Simulation summary

At the DFT (r2SCAN) level, the monoclinic Pd₅Ge(110) surface [C2/m] (Pd termination above Pd and Pd) shows a work function Φ of 4.95 eV. At the r²SCAN+rVV10 level, the orthorhombic Sn₂Te₃(102) surface [Pnma] (Sn termination above 2 Te) shows a work function Φ of 4.66 eV. At the DFT (r2SCAN) level, the cubic HfRuIrGa(111) surface [F-43m] (Ga termination above Ir) shows a work function Φ of 5.22 eV. According to DFT (r2SCAN), the cubic Laves phase ScCo₂(111) surface (Sc termination above 3 Co) has a work function Φ of 2.50 eV. At the DFT (r2SCAN) level, the B2 IrGa(111) surface (Ir termination above Ga) shows a work function Φ of 4.85 eV. At the DFT (r2SCAN) level, the cubic YbAg(100) surface [Pm-3m] (half a layer of Ag termination above Yb) shows a work function Φ of 3.73 eV. At the DFT (r2SCAN) level, the hexagonal Sc₂ZrO(10-11) surface [P6₃/mmc] (Sc termination above O) shows a work function Φ of 3.49 eV. At the DFT (r2SCAN) level, the fluorite-type copper dialuminide(111) surface (Al termination above Cu) shows a work function Φ of 4.43 eV. According to DFT (r2SCAN), the tetragonal TaSe₄(100) surface [P4/mcc] (Se termination above Se and Ta) has a work function Φ of 5.43 eV. At the DFT (r2SCAN) level, the hexagonal Ti₅Si₃C(0001) surface [P6₃/mcm] (half a layer of Ti₂C termination above Ti₃Si₃) shows a work function Φ of 3.22 eV. At the DFT (r2SCAN) level, the rhombohedral Cu₆Ge(11-20) surface [R-3m] (Cu₆Ge termination above Cu₆Ge) shows a work function Φ of 4.86 eV. According to DFT (r2SCAN), the NiAs-type molybdenum mononitride(10-11) surface (half a layer of Mo termination above N) has a work function Φ of 3.95 eV. In the lab, MoN (phase not stated) shows a work function of 5.33 eV (capacitor top electrode material).